- anti-CdI2-structured Nb2C(0001)–NiAl(110) interface: r2SCAN+rVV10 work of separation 4.29 J m⁻², adhesion energy Wad (capped at twice the metal's surface energy) 4.00 J m⁻², equilibrium wetting angle θeq 0 deg, separation between the metal and substrate slabs 2.19 Å
- La2Si2O7(011) [P21/c] on top of Cu3NbSe4(110) [P-43m]: r2SCAN+rVV10 work of separation 0.822 J m⁻², minimum atom–atom distance between film and substrate 1.90 Å, interfacial dipole energy 0.163 eV
- Cu2SnS3(010) [Cc] on top of BN(0001) [P63/mmc]: r2SCAN+rVV10 work of separation 0.273 J m⁻², minimum atom–atom distance between film and substrate 3.34 Å, interfacial dipole energy 0.194 eV
- W(110) [Im-3m] on top of MnPd(110) [P4/mmm]: r2SCAN+rVV10 work of separation 4.17 J m⁻², minimum atom–atom distance between film and substrate 2.59 Å, work function difference (W minus MnPd) 0.736 eV
- CoSi2(111) [Fm-3m] on top of ScAl3N4(010) [Cm] [wurtzite (11-20)]: r2SCAN+rVV10 (remark: this method failed a lab check: work of separation) work of separation 1.93 J m⁻²
- Cmcm Fe3Al2Si4(010) on Fm-3m Cu(100), fit 2: r2SCAN+rVV10 work of separation 3.16 J m⁻², minimum atom–atom distance between film and substrate 2.30 Å, work function difference (Fe3Al2Si4 minus Cu) -0.672 eV
- P-3m1 CaCd2P2(0001) on P63/mmc MoTe2(0001): r2SCAN+rVV10 work of separation 0.472 J m⁻², minimum atom–atom distance between film and substrate 3.19 Å, interfacial dipole energy -0.465 eV
- ScNbO4(110) [P2/c] on top of InP(110) [F-43m]: r2SCAN+rVV10 work of separation 0.500 J m⁻², minimum atom–atom distance between film and substrate 2.23 Å, interfacial dipole energy -0.523 eV
- ScSe(100) [Fm-3m] on top of Cu(100) [Fm-3m]: r2SCAN+rVV10 work of separation 1.44 J m⁻², minimum atom–atom distance between film and substrate 2.47 Å, work function difference (ScSe minus Cu) -1.41 eV
- PtS(101) [P42/mmc] on top of SrO2(001) [I4/mmm]: r2SCAN+rVV10 work of separation 0.682 J m⁻², minimum atom–atom distance between film and substrate 2.10 Å, interfacial dipole energy 2.39 eV
- F-43m TiPtGe(110) on I-42d CdSiAs2(101): r2SCAN+rVV10 work of separation 1.76 J m⁻², minimum atom–atom distance between film and substrate 2.41 Å, interfacial dipole energy -0.00254 eV
- Pm-3m TiRu(100) on Fm-3m TaN(100): r2SCAN+rVV10 work of separation 5.05 J m⁻², minimum atom–atom distance between film and substrate 1.98 Å, work function difference (TiRu minus TaN) 0.862 eV
- Ga(010) on Sc2O3(110) (bixbyite structure): r2SCAN+rVV10 (remark: this method failed a lab check: a work of adhesion's change between two substrates) work of separation 0.870 J m⁻², adhesion energy Wad (capped at twice the metal's surface energy) 0.875 J m⁻², equilibrium wetting angle θeq 110 deg
- KErTe2(0001) [R-3m] on top of Bi2Te2Se(0001) [R-3m]: r2SCAN+rVV10 work of separation 0.363 J m⁻², minimum atom–atom distance between film and substrate 3.63 Å, interfacial dipole energy -2.65 eV
- F-43m BeS(110) on F-43m GaAs(110): r2SCAN+rVV10 work of separation 0.182 J m⁻², minimum atom–atom distance between film and substrate 3.56 Å, interfacial dipole energy -0.00765 eV
- TaN(10−11) (ε-TaN type)–Ni(111) interface: r2SCAN+rVV10 work of separation 3.62 J m⁻², adhesion energy Wad (capped at twice the metal's surface energy) 3.62 J m⁻², equilibrium wetting angle θeq 62.4 deg, separation between the metal and substrate slabs 1.49 Å
- Sn(100) [I41/amd] on top of CaTi2O4(001) [Cmcm]: r2SCAN+rVV10 work of separation 1.37 J m⁻², minimum atom–atom distance between film and substrate 3.23 Å, work function difference (Sn minus CaTi2O4) 1.29 eV
- P2/c YTaO4(010) on P-421m BaS3(101): r2SCAN+rVV10 work of separation 0.576 J m⁻², minimum atom–atom distance between film and substrate 2.76 Å, interfacial dipole energy 0.611 eV
- Fm-3m PbS(100) on Fm-3m AgCl(100): r2SCAN+rVV10 work of separation 0.557 J m⁻², minimum atom–atom distance between film and substrate 2.72 Å, interfacial dipole energy -0.854 eV
- IrSi(011) [Pnma] on top of MgB7(011) [Imma]: r2SCAN+rVV10 (remark: this method failed a lab check: work of separation) work of separation 3.40 J m⁻²
- YScO3(110) [Pnma] on top of Sb2Te3(0001) [R-3m]: r2SCAN+rVV10 work of separation 0.351 J m⁻², minimum atom–atom distance between film and substrate 3.08 Å, interfacial dipole energy -0.230 eV
- TmIn3(111) [Pm-3m] on top of Cu(111) [Fm-3m]: r2SCAN+rVV10 work of separation 2.50 J m⁻², minimum atom–atom distance between film and substrate 2.59 Å, work function difference (TmIn3 minus Cu) -0.846 eV
- PtP2(100) [Pa-3] on top of MoSe2(0001) [P63/mmc]: r2SCAN+rVV10 work of separation 0.360 J m⁻², minimum atom–atom distance between film and substrate 3.13 Å, interfacial dipole energy 0.224 eV
- Pm-3m NbIr3(110) on P31c Si3N4(10-10): r2SCAN+rVV10 (remark: this method failed a lab check: work of separation) work of separation 3.42 J m⁻²
- YSi(001) [Cmcm] on top of HfTe5(010) [Cmcm]: r2SCAN+rVV10 work of separation 0.853 J m⁻², minimum atom–atom distance between film and substrate 2.54 Å, work function difference (YSi minus HfTe5) -1.38 eV
- P6/mmm YB2(10-10) on P63/m Ba4Ta2O9(0001): r2SCAN+rVV10 (remark: this method failed a lab check: work of separation) work of separation 0.906 J m⁻²
- Na(110) [Im-3m] on top of LaNi2(110) [Fd-3m]: r2SCAN+rVV10 work of separation 0.988 J m⁻², minimum atom–atom distance between film and substrate 2.89 Å, work function difference (Na minus LaNi2) 0.307 eV
- P4/mbm Hf3Si2(100) on Fm-3m Cu(100): r2SCAN+rVV10 work of separation 3.44 J m⁻², minimum atom–atom distance between film and substrate 2.38 Å, work function difference (Hf3Si2 minus Cu) -1.18 eV
- PtIn2(111) [Fm-3m] on top of TiS2(0001) [P-3m1]: r2SCAN+rVV10 (remark: this method failed a lab check: work of separation) work of separation 0.868 J m⁻²
- GeO2(10-10) [P3121] on top of Si3N4(10-10) [P31c]: r2SCAN+rVV10 work of separation 3.04 J m⁻², minimum atom–atom distance between film and substrate 1.62 Å, interfacial dipole energy -0.384 eV
- Pb(110) [Fm-3m] on top of Ca2SiO4(100) [Pnma]: r2SCAN+rVV10 (remark: this method failed a lab check: work of separation) work of separation 0.756 J m⁻²
- InSe(0001) [R3m] on top of Ca5P3O12F(11-20) [P63/m]: r2SCAN+rVV10 work of separation 0.274 J m⁻², minimum atom–atom distance between film and substrate 2.91 Å, interfacial dipole energy 0.211 eV